Calculations on BaMg2Bi2(101) surface (#139) (13.2 Å thick) with r2SCAN meta-GGA yield an electron affinity of 3.57 eV.

With r2SCAN meta-GGA, we obtain for Ba2AuN(11-20) surface (#160) (6.0 Å thick) a surface energy of 0.51 J/m2.

With r2SCAN+SOC, we obtain for a neutral Ti vacancy (VTi) (site 1 of 2) in Ta3NbTi2C6 (#156) (48-atom simulation cell, with respect to the elemental phases) (remark: doubtful: it includes the strain energy of another functional's geometry) a formation energy of 6.60 eV.

With r2SCAN meta-GGA, we obtain for Zr3AlS (Cmcm) a lattice constant a of 3.524 Å, a lattice constant b of 12.15 Å and a lattice constant c of 9.426 Å.

With r2SCAN meta-GGA, we obtain for ScNbCo2(110) surface (#123) (4.3 Å thick) a net magnetic moment of 0.09 μB/atom.

Calculations on Mo incorporated on the W sublattice (MoW) (6-fold site) in a sheet of WSTe (1 of 12 replaced) with DFT (PBEsol) yield an ionization energy of 5.01 eV.

With PET-OMat-S (machine-learned potential), we obtain for a neutral Zr vacancy (VZr) in Sc4ZrAg3 (#123) (32-atom simulation cell, with respect to the elemental phases) a formation energy of 2.37 eV.

Calculations on Li4UO5(110) surface (#87) (4.7 Å thick) with DFT (PBEsol) yield an electron affinity of 3.14 eV.

With r2SCAN+D3(BJ), we obtain for a sheet of PtSSe (C2/m) (2 layers) an ionization energy of 5.62 eV.

Calculations on a slab model of the (100) surface of BaYb2NiO5 (t ≈ 7 Å, outermost Ni atoms replaced with Pt) with HSE06 hybrid DFT (remark: 4f moments left out) yield a largest spin moment on one atom of 1.612 μB.

With DFT (PBEsol), we obtain for Sr2MgRhO6(100) surface (#87) (11.0 Å thick) (remark: not the ground state; doubtful) a surface energy of 1.19 J/m2.

With r2SCAN50, we obtain for Ca incorporated on the Nb sublattice (CaNb) in B-niobium(V) oxide (1 of 8 replaced) a calculated gap between filled and empty levels of 5.880 eV, a net spin moment of the cell of 3 μB and a largest spin moment on one atom of 0.970 μB.

Calculations on Mn substituting for Sc in Sc4C3 (I-43d) (1 in 16) with r2SCAN meta-GGA yield a net spin moment of the cell of 4 μB and a largest spin moment on one atom of 3.103 μB.

With r2SCAN0, we obtain for Mg incorporated on the In sublattice (MgIn) (site 3 of 4) in In2AlP3 (#156) (1 of 16 replaced) (remark: doubtful) a net spin moment of the cell of 0.000 μB and a largest spin moment on one atom of 0.000 μB.

Calculations on H6AlO4Br (C2/c) with DD-r2SCANH yield a calculated widest gap near the Fermi level of 8.357 eV and a calculated gap between filled and empty levels of 8.357 eV.

With r2SCAN meta-GGA, we obtain for a neutral N vacancy (site 3 of 5) in Sc2In2GaN5 (R3m) (30-atom cell, from the pure elements) (remark: doubtful: it includes the strain energy of another functional's geometry) a formation energy of 3.49 eV.

With HSE06 hybrid DFT, we obtain for AgCuAl2Te4 (#121) a calculated smallest direct gap of 1.482 eV and a hole mass (harmonic mean over directions) of 0.297 m_e.

Calculations on the (100) surface of Mg3Ge2 (P43212) (8.0 Å film) with PET-MAD-S 1.6 (machine-learned potential) yield a surface energy of 0.64 J/m2.

Calculations on the (10-10) surface of Ra2SrPo3 (P-3m1) (4.4 Å film) with TM yield an ionization energy of 4.25 eV.

With HISS, we obtain for a neutral Te-on-Se antisite (TeSe) in BaTeSe2 (#15) (periodic cell with 32 atoms) a calculated widest gap near the Fermi level of 1.159 eV and a calculated gap between filled and empty levels of 1.159 eV.

Calculations on the (110) surface of HfPdAgAl (F-43m) (6.8 Å film) with rev-vdW-DF2 yield a work function of 4.42 eV.

Calculations on Hf3Ti3GeSi2 (#189) with r2SCAN meta-GGA yield a volume of 17.3 Å³/atom.

With HSE06 hybrid DFT, we obtain for Pd5PtB4 (C2) a volume of 11.9 Å³/atom.

Calculations on a sheet of HfZr2Se2Te4 (Cm) (2 layers) with r2SCAN+D3(BJ) yield a work function of 4.96 eV.